Simulation summary

Within r²SCAN, a Zr atom occupying a Mg lattice site in MgO (space group Fm-3m) is found to have a distance from the Zr atom to its nearest neighbour, O (charge +1) of 2.13 Å, a displacement of the Zr atom from the lattice site (charge +1) of 0.00 Å, a distance from the Zr atom to its nearest neighbour, O (charge 0) of 2.23 Å and a displacement of the Zr atom from the lattice site (charge 0) of 0.00 Å.